IrNbTa2 (P42/mmc) | r²SCAN+SOC | density of states within about 0.4 eV of the Fermi level 0.555 states/eV per atom
Bi4La2Rh (P-4m2), neutral V_Bi defect (site 3 of 3), simulation box of 28 atoms | HSEsol | density of states within about 0.4 eV of the Fermi level 0.529 states/eV per atom
Ca9In3N2 (P-3m1), neutral V_N defect, simulation box of 28 atoms | HSE06 | density of states within about 0.4 eV of the Fermi level 0.696 states/eV per atom
ordered Zr0.25Ti0.75V2 (P3m1), Mg_Ti defect (next to 1 Ti, 12 V and 3 Zr), substitution level 1/9 | HSE06 | density of states within about 0.4 eV of the Fermi level 0.894 states/eV per atom
Ni3Sn2Bi (Cmcm) | PBEsol | density of states within about 0.4 eV of the Fermi level 0.509 states/eV per atom
CuGaNSr (P4/nmm), neutral N_Ga defect, simulation box of 32 atoms | HSE06 | density of states within about 0.4 eV of the Fermi level 0.247 states/eV per atom
Sc2CoGa (Fm-3m), neutral Sc-on-Ga antisite, 32-atom cell | r2SCAN (remark: not the ground state; doubtful: the average over energy may be far from the value at the Fermi level itself, and can even change the other way) | density of states within about 0.4 eV of the Fermi level 0.576 states/eV per atom
PdTi5 (Cmmm), W_Ti defect (site 3 of 3), 10% W doping | PBEsol+SOC | density of states within about 0.4 eV of the Fermi level 1.237 states/eV per atom
WMo2CrN4 (P-6m2), P substituting for N (next to 3 Mo and 3 W), 1 in 16 | N12 | density of states within about 0.4 eV of the Fermi level 0.591 states/eV per atom
Ti2AlSn (P4/mmm), Mo substituting for Ti, 1 in 16 | HSE06 | density of states within about 0.4 eV of the Fermi level 0.473 states/eV per atom
Co3GaSc4 (P4/mmm), Zn_Ga defect, substitution level 1/4 | PBEsol | density of states within about 0.4 eV of the Fermi level 0.551 states/eV per atom | spin polarisation near the Fermi level 9.77 % | largest spin moment on one atom 0.400 μB
A15 Mo3Si | r2SCAN | density of states within about 0.4 eV of the Fermi level 0.437 states/eV per atom
Mo6Ta5Zr (C2/m) | vdW-DF3-opt1 | density of states within about 0.4 eV of the Fermi level 0.916 states/eV per atom
Ag7Cu2 (C2/m) | r2SCAN | density of states within about 0.4 eV of the Fermi level 0.258 states/eV per atom
NbSi8Ti6Zr (P2/m), neutral V_Ti defect (site 4 of 4), simulation box of 32 atoms | HSE06 | density of states within about 0.4 eV of the Fermi level 0.418 states/eV per atom
Bi3SbSeTe5 (Imm2) | OFR2 | density of states within about 0.4 eV of the Fermi level 0.591 states/eV per atom
Au11PtSr (P-1), neutral V_Au defect (site 7 of 7), simulation box of 26 atoms | vdW-DF-cx | density of states within about 0.4 eV of the Fermi level 0.280 states/eV per atom
Ta4W3 (R-3m), Nb substituting for Ta (next to 5 Ta and 3 W), 1 in 16 | r²SCAN+SOC | density of states within about 0.4 eV of the Fermi level 0.813 states/eV per atom
AgW3 (Pm-3m), Nb_W defect, substitution level 1/24 | v2-sregTM | density of states within about 0.4 eV of the Fermi level 0.613 states/eV per atom
ordered PtSSe0.5Te0.5 (P2/m) | r2SCAN | density of states within about 0.4 eV of the Fermi level 0.190 states/eV per atom
V3Mo5N8 (P-3m1), neutral V-on-Mo antisite (site 2 of 3), 32-atom cell | GAM | density of states within about 0.4 eV of the Fermi level 0.513 states/eV per atom
C54 TiSi2 (Fddd), Li substituting for Ti, 25% Li | PBEsol | density of states within about 0.4 eV of the Fermi level 0.389 states/eV per atom
MgLa2Si2 (P4/mbm), neutral Mg vacancy, 30-atom cell | OFR2 | density of states within about 0.4 eV of the Fermi level 0.495 states/eV per atom
ordered Zr0.75Ti0.25Rh (P4/mmm), Ta_Zr defect (12-fold site), substitution level 1/12 | HSE12s | density of states within about 0.4 eV of the Fermi level 0.647 states/eV per atom